Calculated properties

SrCu3Ge2 (C2/m, monoclinic), (100) slab, 14.2 Å film / r2SCAN / surface energy 1.06 J/m2